Simulation summary

formula; symmetry; case; method; remark; ω_max(Γ) [1/cm]; measured
Ti2SiAsTe2; P-4m2; -; HSE06+D3(BJ); without LO-TO splitting; 379; -
Ta3Mo5; P-4m2; -; GGA-PBEsol; without LO-TO splitting; 252; -
TiGaSi; Cmcm; +1.6% uniaxial strain along [010], other dimensions held; r²SCAN; without LO-TO splitting; 400; -
ZrWSi; Ima2; -; PET-MAD-S 1.6 (machine-learned potential); without LO-TO splitting; 403; -
BaVBiO6; P312; -; r²SCAN; without LO-TO splitting; 671; -
RbAu3Si; R3m; biaxial ε∥ = +1%, (11-20) plane; PET-OMat-S (machine-learned potential); without LO-TO splitting; 266; -
Cu2Si; Fm-3m; same cell size and shape as Cu2Ge; r²SCAN; without LO-TO splitting; 288; -
Cd2Zn3Se4Te; R3m; -; GGA-PBEsol; without LO-TO splitting; 228; -
CsRb2BiF6; R3; -; HSE; without LO-TO splitting; 424; -
MoPt2Cu; P4/mmm; -; HSE12s; without LO-TO splitting; 246; -
Ti3Cu4; I4/mmm; +1% strain along [001], no Poisson relaxation; GGA-PBEsol; without LO-TO splitting; 316; -
Ca2In2S5; P-3m1; +1.6% biaxial strain in the (0001) plane; PET-MAD-S 1.6+D3(BJ) (machine-learned potential); without LO-TO splitting; 398; -
Cs2CaCl2I2; I4/mmm; -; r²SCAN; without LO-TO splitting; 237; -
hafnium(IV) oxide; Pa-3; same cell size and shape as RuO2; MACE-MPA-0 (machine-learned potential); without LO-TO splitting; 817; unstrained HfO2 (monoclinic, P21/c): highest zone-centre phonon = 774 cm⁻¹ (highest Raman-active mode, Raman spectroscopy)
ordered In0.5Al0.5Sb; Pmm2; -; GGA-PBEsol; without LO-TO splitting; 317; -
Pb2HgSnSe4; P2/m; -; GGA-PBEsol; without LO-TO splitting; 147; -